With RPA+rSE@PBEsol//r2SCAN+rVV10, we obtain for ZrCl4 adsorbate on the (101) surface of α-cristobalite SiO2 bearing 2.4 Me3SiO– and 2.4 OH groups per nm² (molecularly adsorbed at 0.61 per nm²) (remark: not checked against measurements; distant slab atoms move, so it may depend on the cell's size; one of several forms of this termination) a ΔE_ads (negative means binding) of -1.04 eV.